DFT results

## amorphous InGaZnO4 (cooled at 270 K/ps), O atom (bonded to 1 In and 2 Zn; to 1 In, 1 Ga and 2 Zn without the defect; 2.59 Å from the defect) at an O vacancy holding one H (charge +1; as H on metal; the missing O was bonded to 2 In, 1 Ga and 1 Zn; nearest metals Ga at 1.8 Å, Zn at 2.2 Å, In at 2.6 Å, In at 2.8 Å and Ga at 3.3 Å)
HSE06 on r2SCAN geometries results
remark: such values missed their lab check; a learned potential made the glass
¹⁷O quadrupolar coupling constant C_Q: 4.50 MHz